First-principles data

1. palladium silicide Pd₄Si [Cmmm, no. 65], V_Pd[0] defect, site 4i at 0 0.36 0, Pd-rich: r2SCAN meta-GGA unrelaxed formation energy 1.58 eV, change of net moment 0.0 μB
2. Au₀.₁₂₅Cu₁.₈₇₅O [Pn3̄m, no. 224], random substitutional alloy: r2SCAN meta-GGA mean nearest neighbour distances (Cu–O) 1.84 Å, mean nearest neighbour distances (Au–O) 2.05 Å
3. lanthanum copper antimonide LaCuSb₂ [P4/nmm, no. 129]: r2SCAN+rVV10 energy of formation -0.84 eV per atom
4. wurtzite cadmium telluride, Ag_Cd defect, in the growth that favours it most: r2SCAN+rVV10 with HSE06 band edges formation energy with Fermi level in mid gap 0.26 eV
5. As1 Ba1 Ca1 Mg1 P1 [Cmc2₁, no. 36]: r2SCAN+rVV10 with HSE06 band edges p type limit above valence band -0.28 eV, n type limit below conduction band -0.66 eV
6. C1 Cl18 Rb4 Zr6(010) surface [C2/m, no. 12], Cl-terminated, with 2 Cl beneath: r2SCAN+rVV10 tensile surface stress averaged over directions 0.1 N/m
7. Ti₀.₃₅V₀.₆₅O₂ [Pnma, no. 62], random substitutional alloy: r2SCAN+U mixing energy -2.2 meV/atom, interaction parameter -0.029 eV per shared site, net spin moment 0.22 μB/atom, density 4.14 g/cm³, volume above Vegard's law 0.0 %
8. monoclinic zirconia, La_Zr–Fᵢ center: HSE06 hybrid DFT (remark: the host may rearrange around La_Zr–F_i(0); the host may rearrange around F_i(0); F_i can rearrange into a lower defect) binding energy (positive if they attract) (La_Zr(0) + F_i(0) → La_Zr–F_i(0)) 2.43 eV
9. As3 P1 Si2 Zn2 [C2, no. 5], V_P defect: r2SCAN with HSE06 band edges (remark: further charges may be stable) unpaired electrons (charge +1) 0.00, unpaired electrons (charge -1) 0.00, unpaired electrons (charge -2) 1
10. O6 Sb2 W1 [P1̄, no. 2], Sb_W defect, site 2i at 0.27 0.77 -0.0: r2SCAN with HSE06 band edges (remark: further charges may be stable) transition level above valence band (0/-1) 0.55 eV, transition level below conduction band (0/-1) 1.89 eV
11. MgSiP1.267As0.733 [I-42d], random alloy: HSE06 hybrid DFT calculated band gap with spin-orbit coupling 1.85 eV, calculated gap bowing 0.27 eV
12. quartz-type boron arsenate [P3₁21, no. 152], Cl_O defect, site 6c at 0.13 0.72 0.29, in the growth that favours it most: r2SCAN with HSE06 band edges formation energy with Fermi level at valence band top (charge +1) -0.21 eV, formation energy with Fermi level at valence band top (charge 0) 4.29 eV, formation energy with Fermi level at valence band top (charge -1) 7.84 eV